Crystal, System, Theory, Remark, Result
amorphous Al2O3 with a surface OH density of 7.2 nm⁻², "surface O atom (bonded to 2 H and Al; donating an H bond to Br; 0.1 Å below the adsorbate-free surface's top heavy atom) beside reacted HBr (split into Br (with no bond to the surface) and H (on O)), surface coverage 0.90 nm⁻²", r2SCAN ΔSCF on r2SCAN+rVV10 geometries, "its lab check passed, but had no case like this; one small patch, and a learned potential made the glass; the surface is metastable, as it has a lower form; other products may be lower", "BE(O 1s) relative to E_vac of the surface prior to adsorption (single-line experimental calibration) 539.46 eV; oxygen 1s core-electron binding energy shift (ΔCEBE) from the same level in the substrate 3.43 eV; O 1s core-level shift excluding final-state screening, relative to the same line of the substrate 2.28 eV; O 1s core-level shift from the substrate line (final-state part only) 1.15 eV"
"hydroxylated α-cristobalite SiO2(101) (single silanols, 4.9 OH/nm²)", "O atom (in Cl3H2HfO3Si; bonded to Si and Hf) of the adsorbed product of the step Si-O-H* + HfCl4 → Si-O-HfCl3* + HCl (earlier: SiCl4 binds at O-H and loses Cl as HCl, then H2O replaces the grafted group's Cl with OH, releasing HCl (three times)), surface coverage 0.61 nm⁻²", HSE06 ΔSCF on r2SCAN+rVV10 geometries, "its lab check passed, but had no case like this; the product may have lower forms", BE(O 1s) relative to E_vac of the surface prior to adsorption (single-line experimental calibration) 537.24 eV; oxygen 1s core-electron binding energy shift (ΔCEBE) from the same level in the substrate -0.71 eV
amorphous HfO2 with 6.7 OH per nm², "O atom (in CO2; bonded to C; accepting an H bond from O) of reacted CO2 (turned into CHO3 (with OH from the slab, on Hf)), coverage 0.84 per nm²", r2SCAN ΔSCF on r2SCAN+rVV10 geometries, "its lab check passed, but had no case like this; one small patch, and a learned potential made the glass; other products may be lower", "BE(O 1s) relative to E_vac of the surface prior to adsorption (single-line experimental calibration) 535.89 eV; oxygen 1s core-electron binding energy shift (ΔCEBE) from the same level in the substrate 1.54 eV; O 1s core-level shift excluding final-state screening, relative to the same line of the substrate 0.03 eV; O 1s core-level shift from the substrate line (final-state part only) 1.51 eV"